Simulation summary

With MACE-MPA-0+D3(BJ) (machine-learned potential), we obtain for Bi4AsTe4Cl (C2/m) a bulk modulus of 37 GPa.